| Formula | Symmetry | Functional | Remark | Result |
|---|---|---|---|---|
| SrNi4O8 | R-3m, no. 166 | r2SCAN+U | - | gap slope with pressure -13.9 meV/GPa; calculated gap slope with log volume 1.35 eV; calculated least direct gap slope with log volume 1.35 eV; log moment slope with log volume -0.13; hydrostatic bulk modulus 96.6 GPa |
| BaSi2TeO8 | C2/m, no. 12 | r²SCAN | - | gap slope with pressure 55.9 meV/GPa; calculated gap slope with log volume -3.32 eV; calculated least direct gap slope with log volume -1.89 eV; hydrostatic bulk modulus 59.3 GPa |
| SrHf(PO4)2 | C2/m, no. 12 | r²SCAN | - | gap slope with pressure 17.0 meV/GPa; calculated gap slope with log volume -1.01 eV; calculated least direct gap slope with log volume -1.01 eV; hydrostatic bulk modulus 59.4 GPa |
| AlCrSbO6 | P4_2nm, no. 102 | r2SCAN+U | - | gap slope with pressure 13.9 meV/GPa; calculated gap slope with log volume -3.25 eV; log moment slope with log volume 0.50; hydrostatic bulk modulus 234 GPa |
| CsPr(CO3)2 | P-1 | r²SCAN | 4f levels left out | gap slope with pressure 30.7 meV/GPa; calculated gap slope with log volume -1.34 eV; calculated least direct gap slope with log volume -1.67 eV; hydrostatic bulk modulus 43.8 GPa |
| RbIn(PO4)(OH) | P4_32_12, no. 96 | r²SCAN | - | gap slope with pressure 84.8 meV/GPa; calculated gap slope with log volume -5.57 eV; calculated least direct gap slope with log volume -5.63 eV; hydrostatic bulk modulus 65.7 GPa |
| K6PaO6 | R-3, no. 148 | r²SCAN | - | gap slope with pressure -6.9 meV/GPa; calculated gap slope with log volume 0.15 eV; calculated least direct gap slope with log volume 0.02 eV; log moment slope with log volume 0.04; hydrostatic bulk modulus 22.2 GPa |
| CuMg4O5 | C2/m, no. 12 | r²SCAN | - | gap slope with pressure -16.0 meV/GPa; calculated gap slope with log volume 2.46 eV; calculated least direct gap slope with log volume 2.07 eV; log moment slope with log volume -0.12; hydrostatic bulk modulus 154 GPa |
| Ba5Bi2OSe | P4/mmm, no. 123 | r2SCAN+rVV10 | - | gap slope with pressure -47.3 meV/GPa; calculated gap slope with log volume 1.73 eV; calculated least direct gap slope with log volume 1.73 eV; hydrostatic bulk modulus 36.5 GPa |
| MoSeS | P-6m2 | r2SCAN+rVV10 | - | gap slope with pressure -26.9 meV/GPa; calculated gap slope with log volume 1.07 eV; calculated least direct gap slope with log volume -1.55 eV; hydrostatic bulk modulus 39.8 GPa |
| SrYCuTe2Se | Cmcm, no. 63 | r2SCAN+rVV10 | - | gap slope with pressure -49.9 meV/GPa; calculated gap slope with log volume 2.51 eV; calculated least direct gap slope with log volume 1.01 eV; hydrostatic bulk modulus 50.2 GPa |
| LaLuO3 | R-3c, no. 167 | r²SCAN | - | gap slope with pressure -9.8 meV/GPa; calculated gap slope with log volume 1.38 eV; calculated least direct gap slope with log volume 1.24 eV; hydrostatic bulk modulus 141 GPa |